Computed values

Crystal, Space group, Case, Functional, Surface formation energy [J/m^2]
Hf2Si(321) surface, I4/mcm, -, DFT-PBEsol, 2.5
beta-MoB(111) surface, Cmcm, -, DFT (r2SCAN), 2.6
Ni7PtSi8(11-2) surface, P-1, NM calculation, DFT (r2SCAN), 1.8
Li3Ag3Sn(11-21) surface, P63/m, -, r²SCAN+rVV10, 1.0
NaLuTi2O6, Pmc21, (100) surface, DFT (r2SCAN), 1.3
Tb6HgSe4(131) surface, C2/m, -, r²SCAN+rVV10, 0.8
Ta5Si3N(10-11) surface, P63/mcm, -, DFT-PBEsol, 2.5
TiV4W(311) surface, F-43m, -, DFT (r2SCAN), 2.6